Computed values

When the etch step *InF2 + HF(g) → *InF2-F + H (on 1 As), where F is shared with Ga (HF splitting its H-F bond; once the site has reacted with 2 HF) on clean In₀.₅Ga₀.₅As(110) (1.46 nm² supercell) is calculated with ωB97M-V//r2SCAN+rVV10 (remark: not checked against measurements; the alloy is an ordered stand-in), the reaction energy relative to the separated reactants is -0.72 eV. When wet-etch cleavage of the Si-C bond of SiF₃-CH₂Cl by F⁻ in water (cluster stand-in for an as-deposited or plasma-exposed low-k film) (plus 3 explicit H2O, etchant conc. 1 M, proceeding associatively) is calculated with B3LYP-D4/C-PCM (remark: this method missed its lab check), the Gibbs free energy rise ΔG (25 °C, between the two barrier-defining points of ωB97M-V) is 128.0 kJ/mol. We ran rev-vdW-DF2 on the reaction Ir(C2H4)2(Cp)* → Ir(cyclo[CCHCHCHCH])(C2H4)2* + H* on Ir(211) precovered with 7.7 O per nm² (1.82 nm² cell) (remark: this method missed its lab check on clean surfaces' barriers; it binds differently on the clean surface) and found that its ΔE_a,app (covered − clean), with gas-phase reference states is 2.69 eV. When Ge–Si bond cleavage in GeH(OH)₂-SiH₃ (SiGe cluster model) by HF₂⁻ and NH₄⁺ in aqueous solution (3 extra explicit H2O, [preassociated etchant] = 1 M, associative mechanism) is calculated with PBE0-D3(BJ)/SMD//B3LYP-D4 (remark: this method missed its lab check; the change with temperature is unreliable; ωB97M-V's barriers for Ge and SiGe are far above those from measured etch rates), the per-bond log10 TST rate (rate in s⁻¹) for 1 M preassociated etchant at T = 80 °C is -10.4. When the Sn_{Ge}–Hᵢ complex in zinc-blende SiGe (an ordered alloy, charge 0, spin 1/2, about C3v symmetry, nucleus: Si with 4 Ge at 2.40 Å, 6.14 Å from the atom with the most spin, mean of 3 alike) is calculated with DD-PBE0 on HSE06 geometries (remark: this charge is never the stable one; sensitive to the k-mesh; rough, as it's sensitive to the k-mesh; the isotropic part lacks core polarization), the ²⁹Si isotropic hf coupling (A_xx + A_yy + A_zz)/3 is -4.37 MHz and the ²⁹Si dipolar hyperfine coupling T (A∥ = a_iso + 2T) is -1.55 MHz. When the band of the O-H stretch of OH bonded to Ga (one mode per cell) at the reacting site after the step O-Si(SiCl3)Cl2* + H2O → O-Si(SiCl3)Cl(OH)* + HCl (earlier: Si2Cl6 binds at O-H and loses Cl as HCl; SiCl3 = trichlorosilyl) on a-InGaZnO₄ (6.9 OH/nm²) (1.2 nm² surface cell) is calculated with r2SCAN+rVV10 (remark: such values missed their lab check in r2SCAN+rVV10; one small patch, and a learned potential made the glass; the product may have lower forms), the ω_harm is 3784 cm^-1, the anharmonic frequency (Morse estimate) is 3598 cm^-1 and the harmonic freq. (deuterated, H → D) is 2755 cm^-1. When an isolated 0.24 nm thick (110) slab of ScAl (Pm3̄m) (conduction along [11̄0] at 300 K, thickness of 1 atomic plane) is calculated with RPBE on rescaled r2SCAN geometries (remark: not checked against measurements; the relaxation wasn't fully converged), the width-normalized ballistic conductance at ΔE_F = -0.2 eV is 2.88 G₀/nm, the width-normalized ballistic conductance at ΔE_F = -0.1 eV is 2.33 G₀/nm, the width-normalized ballistic conductance at ΔE_F = +0.1 eV is 1.56 G₀/nm and the width-normalized ballistic conductance at ΔE_F = +0.2 eV is 1.64 G₀/nm. We ran r2SCAN+rVV10 on a gain peak (mostly the antisymmetric deformation of CH3 bonded to Si; the higher in wavenumber of 2 such) in the infrared difference spectrum (after less before, reacting groups only, field normal to the surface, 20 cm-1 line width) of the step SiMe3(NMe2) → SiMe3* + NMe2* on hexagonal-phase La₂O₃(0001), bare (1.2 nm² surface cell) (remark: not checked against measurements; the product may have lower forms) and found that its ΔI_IR gained per cell (equal-height single line) is 10 km/mol. We ran G0W0@ωB97X-D3(BJ)//ωB97X-D3(BJ) on gaseous Cu(NEt2) (name: (diethylamido)copper) (remark: not checked against measurements) and found that its binding energy of the occupied level numbered 1 from the HOMO, degenerate sets counted once is 6.9 eV, its binding energy of the occupied level numbered 2 from the HOMO, degenerate sets counted once is 8.7 eV, its binding energy of the occupied level numbered 3 from the HOMO, degenerate sets counted once is 10.0 eV, its binding energy of the occupied level numbered 4 from the HOMO, degenerate sets counted once is 10.2 eV, its binding energy of the occupied level numbered 5 from the HOMO, degenerate sets counted once is 11.0 eV and its binding energy of the occupied level numbered 6 from the HOMO, degenerate sets counted once is 11.6 eV. We ran RPBE + harmonic transition-state theory on rescaled r2SCAN geometries and vibrations on Heᵢ migration in IrSi (Pnma) (fast direction [010], He kicking out Si, p_He = 1 bar, dilute-solution limit without compound formation) (remark: not checked against measurements; the barrier within one plane is at rougher settings; one hop wasn't confirmed by a DFT saddle, so a barrier may be higher) and found that its log10 P (permeability in atoms/m/s, T = 100 °C) is -43.9, its log10 P (permeability in atoms/m/s, T = 400 °C) is -17.2 and its log10 P (permeability in atoms/m/s, T = 800 °C) is -4.7. When the reaction NiCp2(g) + 10 NH3(g) → Ni(s) + 10 HCN(g) + 15 H2(g) is calculated with RPBE//rev-vdW-DF2 (remark: this method missed its lab check, putting depositions too far uphill), the ΔE_elec of reaction is 18.06 eV, the Δ_rG at 200 °C, p_i = 1 bar for every gas is 5.66 eV, the Δ_rG at 300 °C, p_i = 1 bar for every gas is 3.79 eV and the Δ_rG at 400 °C, p_i = 1 bar for every gas is 1.89 eV. We ran DD-PBE0 on HSE06 geometries on the B_{Al}–Sc_{Al} complex in AlN (charge +1, spin 1/2, about Cs symmetry, nucleus: Sc with 4 N at 2.03 to 2.12 Å, part of the defect, 3.01 Å from the atom with the most spin) and found that its site spin magnetisation (Voronoi-cell integration) is -0.001 electrons. We ran r2SCAN ΔSCF on an In atom (neighbours O at 1.99, 2.05 and 2.19 Å; H at 1.76 Å; nearest metal In at 3.21 Å; 1.76 Å from the defect) at an O vacancy holding one H (charge +1; as H on metal; the missing O was bonded to 3 In and 1 Ga; nearest metals In at 2.5 Å, In at 2.5 Å, In at 2.7 Å, Ga at 2.7 Å and In at 3.0 Å) in amorphous In-Ga-O with In:Ga = 1:1 (remark: not checked against measurements; a learned potential made the glass; includes a lasting rearrangement of the glass; without the cell's charged background, about 0.2 eV higher per unit of positive charge) and found that its In 3d core-level binding energy shift relative to the In average in the defect-free film is 0.36 eV. When the reaction O-H* + SiCl4 + MeNH2 → O-SiCl3* + MeNH2·HCl (first ligand exchange) on (101) surface of α-cristobalite SiO₂ with 4.9 Q³ silanols per nm² (cell area 1.63 nm²) is calculated with transition-state theory on r2SCAN+rVV10 (remark: this method missed its lab check on barriers), the log10 surface reaction rate constant (s⁻¹, from the adsorbed state, 100 °C) is 5.3, the log10 surface reaction rate constant (s⁻¹, from the adsorbed state, 200 °C) is 6.5, the log10 surface reaction rate constant (s⁻¹, from the adsorbed state, 300 °C) is 7.3 and the log10 surface reaction rate constant (s⁻¹, from the adsorbed state, 400 °C) is 7.9. When Ni_{Si} in β-SiC (3C polytype, charge +1, spin 1/2, about C3v symmetry, nucleus: Ni with 4 C at 1.92 to 1.93 Å, part of the defect and with the most spin) is calculated with HSE06 hybrid DFT, the site spin magnetisation (Voronoi-cell integration) is 0.754 electrons, the site-projected net spin of s character (PAW sphere) is 0.003 electrons, the p contribution to the site's PAW-sphere spin magnetisation is 0.034 electrons and the d-orbital spin population in the atom's PAW sphere is 0.660 electrons. When HfO₂ (polar orthorhombic, Pca2_1) co-doped with Al on 6.25% and Gd on 6.25% of cation sites, with charge-compensating vacancies on 3.12% of the O sublattice (stress-free, one Hf₂₈Al₂Gd₂O₆₂ SQS, monodomain, 1 = long axis, 3 = polarization direction with fluorite as the nonpolar reference) is calculated with DFT (PBEsol) (remark: not checked against measurements; the polar phase is strongly distorted), the second-order elastic constant C44 is 58 GPa, the second-order elastic constant C55 is 5 GPa and the second-order elastic constant C66 is 69 GPa.